Si–H bond cleavage in SiH3-H by F⁻ in aqueous solution, 3 further explicit waters, etchant at 1 mol/L, associative path
functional: ωB97M-V/SMD//B3LYP-D4
remark: this method missed its lab check
reactant complex (RC) electronic energy relative to infinitely separated reactants: -14.3 kJ mol⁻¹
electronic energy ΔE of the first TS (formation of the silicon-fluorine bond) with the isolated reactants as zero: 11.1 kJ mol⁻¹
ΔEel(separated reactants → intermediate adduct): -5.2 kJ mol⁻¹
electronic energy of TS2 (Si–H bond cleavage and H transfer) relative to separated reactants: 64.0 kJ mol⁻¹
Eel(product complex) − Eel(separated reactants): -62.1 kJ mol⁻¹